First-principles data

non-resonant production of the Zr⁺/O⁻ ion pair by electron impact on gaseous ZrO / B2GP-PLYP-D3(BJ)//ωB97X-D3(BJ) (remark: not checked against measurements; a ground state's spin is unsure; an atom's spin-orbit lowering may be too small) / thermochemical threshold energy at 0 K 12.99 eV